{"compound": "trigonal Cs2KYNb2O8", "space_group": "P3m1, No. 156", "method": "DFT (PBEsol)", "remark": "doubtful: the cell and its end members may not have kept one structure", "formation energy referenced to the P-3m1 phases of K3YNb2O8 and Cs3YNb2O8 [meV per atom]": -0.721}